Simulation summary

Crystal	Case	Functional	Remark	Result
hydroxylated wurtzite ZnO(10-10) with 3.0 terminal OH, 3.0 bridging OH and 3.0 H₂O per nm²	reaction O-H* + BCl3 → O-BCl2* + HCl (first ligand exchange), periodic surface cell, 1.34 nm²	r2SCAN+rVV10	this method missed its lab check on barriers; other bonds change too; the products lie above the transition state; the saddle covers only part of the step	activation energy from the adsorbed state 0.44 eV; transition-state energy relative to the separated reactants -1.48 eV
adsorbate-free Al(111)	reaction C5H5* → C5H4* + H* (ligand's decomposition on a metal; following CpH → C5H5* + H), periodic surface cell, 1.10 nm²	RPBE//r2SCAN+rVV10	a lower path may exist	reaction barrier 2.09 eV; barrier for the reverse reaction 1.11 eV
(010)-oriented β-Ga₂O₃ with a hydroxylated surface, 5.8 terminal and 5.8 bridge-bonded OH per nm²	reaction OH* + N2H4 → NHNH2* + H2O (surface group's replacement), periodic surface cell, 1.37 nm²	r2SCAN+rVV10	not checked against measurements; the barrier may be largely the molecule's release from another site	activation energy from the adsorbed state 1.15 eV; transition-state energy relative to the separated reactants -0.41 eV; reverse activation energy from the adsorbed products 0.01 eV
α-Al₂O₃(0001) hydroxylated to 15.3 bridging OH/nm²	reaction O-H* + TiCp(NMe2)3 → O-Ti(C5H5)(NMe2)2* + HNMe2 (first ligand exchange), slab area 1.37 nm² per cell	rev-vdW-DF2//r2SCAN+rVV10	r2SCAN+rVV10 missed its lab check on barriers; a lower path may exist	activation energy from the adsorbed state 1.46 eV; transition-state energy relative to the separated reactants 0.57 eV; reverse activation energy relative to the adsorbed products 0.11 eV
otherwise clean Si(001)-2×1	reaction SiH3* → SiH2* + H* (decomposition of an adsorbed fragment; the group's H moves to a surface Si atom that is three or more bonds from its site, and its Si atom bonds to a surface Si atom that is two bonds from its site) at the two atoms of one dimer (Si-SiH3 and Si-H), 2.36 nm² cell	r2SCAN+rVV10	this method missed its lab check on barriers; a bare dimer is flat rather than buckled in some state; a spin crossing wasn't calculated	reaction barrier 0.84 eV
α-cristobalite SiO2(101) with 4.9 single silanols per nm²	reaction O-Si(SiCl3)Cl2* + iPrOH → O-Si(SiCl3)Cl(OiPr)* + HCl (co-reactant's ligand exchange; following O-H* + Si2Cl6 → O-Si(SiCl3)Cl2* + HCl; the grafted Si is bonded to one O of the surface; SiCl3 = trichlorosilyl), 1.63 nm² cell	r2SCAN+rVV10	this method missed its lab check on barriers; a higher saddle may lie on the way	activation energy from the adsorbed state 0.57 eV; transition-state energy relative to the separated reactants -0.34 eV; reverse activation energy relative to the adsorbed products 0.52 eV
ScF3(100) at its fivefold site	ligand transfer F* + Zn(CH3)2 → CH3* + ZnF(CH3), which hands CH3 to a top Sc atom (originally bonded to 5 F), 1.62 nm² cell	ωB97M-V//r2SCAN+rVV10	r2SCAN+rVV10 missed its lab check on barriers; no saddle was found; the product has a lower form	activation energy from the adsorbed state 3.39 eV; overall energy barrier, desorption included (largest energy rise from any state to any later state) 3.39 eV
4H-SiC(000-1) passivated with hydrogen except at the sites involved	reaction F* + H* → HF(g) (recombinative desorption) at two neighbouring top atoms (C-F and C-H), slab area 0.98 nm² per cell	HSE06-D3(BJ)//r2SCAN+rVV10	r2SCAN+rVV10 missed its lab check on barriers; a spin crossing wasn't calculated; its electronic state is in doubt	energy barrier 3.27 eV; reverse activation energy relative to the adsorbed products 0.84 eV; overall activation energy (maximum energy increase from any state to any later state, including desorption) 3.27 eV
bare monoclinic WO3(001)	reaction H2O → OH* + H* (dissociative adsorption), 1.08 nm² cell	ωB97M-V//r2SCAN+rVV10	r2SCAN+rVV10 missed its lab check on barriers	activation energy from the adsorbed state 1.18 eV; transition-state energy relative to the separated reactants 0.01 eV; barrier for the reverse reaction 0.14 eV; overall kinetic barrier (largest cumulative energy climb between any state and a later one) 1.18 eV
clean MgO(100)	etch step CF4(g) → CF3 (on 1 Mg and 1 O) + F (on 1 Mg), with the surface's Mg-O parted (CF4 breaking its C-F bond), supercell cross-section 1.41 nm²	r2SCAN+rVV10	not checked against measurements; a lower path may exist	activation energy from the adsorbed state 2.22 eV; transition-state energy relative to the separated reactants 1.94 eV; reverse activation barrier 2.59 eV; Ea,overall (largest value of later-state energy minus earlier-state energy) 2.22 eV
silicon-rich hydrogenated amorphous silicon nitride (SiN:H) with 13% H (modelled as Si52N56H16)	reaction Si-Si + NH3 → Si-NH2 + H-Si of one molecule with one Si-Si bond, at the bond with the lowest transition state found	rev-vdW-DF2 on r2SCAN+rVV10 geometries	barely checked against measurements; the glass is a bond-switching model; probably about 0.2 eV too low, to judge by coupled cluster on molecules; a higher saddle may lie on the way	ΔE‡ relative to the molecule's lowest minimum beside the bond 1.20 eV
clean GaP(110)	etch step *GaF2 + F2(g) → *GaF2-F + F (on 1 P), where F is shared with Ga (F2 splitting its F-F bond; once the site has reacted with 2 F2), supercell cross-section 1.25 nm²	HSE06-D3(BJ)//r2SCAN+rVV10	not checked against measurements; a barrierless path may exist; a higher saddle may lie on the way; a lower path may exist; a surface atom is also pulled from its site; the molecule first splits at other atoms; the saddle covers only a later part of the step	Ea from the start of the path 0.60 eV; transition-state energy relative to the separated reactants -5.84 eV